{"formula": "Li adatom on freestanding h-BN (monolayer) with a four-atom pore, made by removing one N and its three neighbours, with all 6 rim atoms replaced by O", "xc": "r2SCAN+rVV10", "remark": "not checked against measurements; the atom falls into the opening, which then holds it; leaving the opening costs more", "barrier to pass through the sheet from where it lands [eV]": 0.00}
{"formula": "α-AlF₃(011̄2) with an added AlF₃ monomer", "case": "reaction Al(Me2amd)3* → Al(Me2amd)3(g) (Me2amd = N,N'-dimethylacetamidinate) at the added Al atom (originally bonded to 5 F), cell area 1.92 nm²", "xc": "rev-vdW-DF2//r2SCAN+rVV10", "remark": "not checked against measurements; a state may be metastable", "desorption energy of the etch product [eV]": 2.88}
{"formula": "gaseous NiCl(NH2)", "case": "name: amidochloronickel", "xc": "ωB97M-V without VV10//ωB97X-D3(BJ)", "dipole moment [D]": 3.69}
{"formula": "pair of neutral Cr and Cs atoms in vacuum", "case": "lowest state found, referenced to the free atoms", "xc": "scalar-relativistic LDA", "remark": "not checked against measurements", "interaction energy (0.7 Å apart) [eV]": 642.8, "interaction energy (0.8 Å apart) [eV]": 402.2, "interaction energy (0.9 Å apart) [eV]": 259.1, "interaction energy (1 Å apart) [eV]": 166.0, "interaction energy (1.1 Å apart) [eV]": 107.8, "interaction energy (1.2 Å apart) [eV]": 72.20}
{"formula": "amorphous-phase Al₂O₃", "case": "one Kr atom, bottleneck in one glass cell, ring composition 6 Al + 6 O, center-to-nearest-atom distance 1.17 Å in the unperturbed host, shortest contact r(Kr···Al) = 2.39 Å", "xc": "rev-vdW-DF2 on r2SCAN+rVV10 geometries", "remark": "not checked against measurements; a learned potential made the glass; bonds of the glass change; a lower path may be missing", "barrier to permeation (highest point of the easiest path through the glass, relative to the free gas) [eV]": 7.33, "barrier to diffusion (highest point of the easiest path through the glass, relative to the lowest site) [eV]": 5.98}
{"formula": "the gas-phase ion-pair formation e⁻ + GeH3(iBu) → GeH3⁻ + iBu⁺ (rearranged) + e⁻", "xc": "PBE0-D3(BJ)//ωB97X-D3(BJ)", "remark": "not checked against measurements", "thermochemical threshold energy at 0 K [eV]": 7.96}
{"formula": "self-trapped holes (peroxide, charge state +2) in amorphous In-Ga-O (In:Ga = 3:1)", "case": "on atoms within a few angstroms of one oxygen site at the valence band top, originally bonded to indium atoms at 2.01, 2.09 and 2.11 Å", "xc": "r²SCAN", "remark": "a learned potential made the glass; not checked against measurements, and a related check on crystals missed; a single hole may be bound too weakly; one site in one model", "effective correlation energy U [eV]": -0.20}
{"formula": "Al₃Ti-on-Al₃Ti(110) thermal ALD (Al-terminated starting surface, TiBr₄ pulse, then AlCl₃ pulse, then H₂ pulse)", "case": "doses: 10 Pa for 2 s then 100 Pa for 10 s then 100 Pa for 10 s, with 5 s purges", "xc": "a mean-field microkinetic model on RPBE//rev-vdW-DF2 (worse than guessing on published processes)", "remark": "this model missed its lab check; saturation is unsure, as dense layers rebuild the surface; no growth of Al3Ti; that may be false, as this functional puts deposition too far uphill", "net Al growth per cycle (100 °C) [atoms/nm²]": -0.36, "net Ti growth per cycle (100 °C) [atoms/nm²]": -0.12}
{"formula": "MgO", "sg": "Fm-3m", "case": "B on Mg's site, charge +1, B relaxed off the site, no free-carrier scattering, 1e20 defects/cm³", "xc": "PBEsol (partly with r2SCAN force constants) + T-matrix and Boltzmann transport", "remark": "the same calculation in r2SCAN missed its lab check on dopants that give free carriers; the defect's scattering is probably a little low", "lattice thermal conductivity at 200 K [W/(m K)]": 60.0, "lattice thermal conductivity at 400 K [W/(m K)]": 30.9, "lattice thermal conductivity at 600 K [W/(m K)]": 20.7}
{"formula": "TaN", "sg": "P-6m2", "case": "interstitial B, another low site, B next to 3 N, 1.70 Å from the nearest ideal N site", "xc": "r2SCAN+rVV10 on rescaled r2SCAN geometries", "remark": "not checked against measurements", "relative energy (above r2SCAN's most stable site, which has B next to 1 N, host N displaced off the lattice sites; without zero-point energy) [eV]": -0.04}
{"formula": "Rh₃P₂", "sg": "P4̄m2", "xc": "rev-vdW-DF2", "remark": "has imaginary modes", "shortest P-P distance [Å]": 3.349, "shortest P-Rh distance [Å]": 2.313, "shortest Rh-Rh distance [Å]": 2.845}
{"formula": "bare Mo(110)", "case": "surface Mo atom (bonded to 10 Mo, and to O of the adsorbate; level with the adsorbate-free surface's top heavy atom; one of 3 alike) beside intact adsorbed HCOOH, coverage 0.89 per nm²", "xc": "r2SCAN+rVV10", "shortest bond length Mo-Mo [Å]": 2.66, "longest bond length Mo-Mo [Å]": 3.30, "bond length Mo-O (to the adsorbate) [Å]": 2.13}
{"formula": "gas-phase abstraction from SiH₂Cl₂ by SiH₃ to form SiH₂Cl and SiH₃Cl", "xc": "ωB97X-D3(BJ)", "reaction entropy at 298 K and 1 bar [J/(mol K)]": 9.1, "zero-point contribution to the reaction enthalpy [kJ/mol]": 2.8}
{"formula": "InGaZnO₄ in a low-density amorphous state at 4.75 g/cm³", "case": "O atom (neighbours Zn at 1.95 Å (which has 4 O), In at 2.09 Å (5 O), In at 2.09 Å (3 O); 3.78 Å from the defect) at an O vacancy holding one H (charge 0; as H on metal; the missing O was bonded to 2 In and 1 Ga; nearest metals Ga at 1.7 Å, In at 1.9 Å, Ga at 3.3 Å, In at 3.4 Å and Zn at 3.7 Å)", "xc": "r²SCAN", "remark": "a learned potential made the glass; this form is never the stable one in HSE06", "net s spin on the atom (in its PAW sphere) [electrons]": 0.009, "net p spin on the atom (in its PAW sphere) [electrons]": 0.053}
{"formula": "Si₂H₆* decomposition to 2 SiH₃* over Si-terminated PtSi(011) in the b < a < c axis convention", "xc": "harmonic transition-state theory on RPBE//rev-vdW-DF2", "remark": "the reactant is unbound in this method, so this means little", "log10 of the forward rate constant in s⁻¹ (200 °C)": 4.5, "log10 of the forward rate constant in s⁻¹ (300 °C)": 5.8, "log10 of the forward rate constant in s⁻¹ (400 °C)": 6.7}
{"formula": "aqueous conversion of [CdCl(OH)(H2O)3] (distorted trigonal bipyramidal, singlet) to [CdCl(OH)(H2O)2] (tetrahedral, singlet)", "case": "stoichiometry completed with H₂O(l)", "xc": "r2SCAN-D4/SMD//B3LYP-D4 with no outer waters", "remark": "not checked against measurements", "standard Gibbs energy change at 25 °C [kJ/mol]": 0.1}